r²SCAN on r²SCAN+rVV10 geometries gives a surface Mo atom (bonded to 10 Mo, and to N of the adsorbate; 0.1 Å above the adsorbate-free surface's top heavy atom) beside intact adsorbed (3-aminopropyl)triethoxysilane on clean Mo(110) surface (surface concentration Γ = 0.65 nm⁻²) a ground-state QTAIM charge of Mo of 0.20 e and a Bader atomic charge q(Mo) in the core-hole final state, hole charge counted of -0.24 e.